[PBEsol+SOC] uranium bismuth oxide (UBi2O6) (P-3m1), (0001) biaxial strain, ε = +1%: V/N = 13.9 A^3/atom
[rVV10] WSn2S4Se2 (P-1), P-1 ordering: V/N = 23.9 A^3/atom
[SevenNet-l3i5 (machine-learned potential)] Ta8CP3 (P422): V/N = 15.1 A^3/atom
[DFT-PBEsol] Ta2WFe intermetallic (P4/mmm), NM calculation: V/N = 15.2 A^3/atom